Calculated properties

| compound | symmetry | theory | average volume per atom [Å³/atom] |
|---|---|---|---|
| CaY2S4 | I-4m2 | r2SCAN+rVV10 | 24.4 |
| Mg3ScN3 | Ima2 | DFT (r2SCAN) | 12.7 |